Calculated properties

OFR2 predicts that monoclinic In3AlP2Sb2 in Cm has a conduction-band effective mass of 0.05 m0.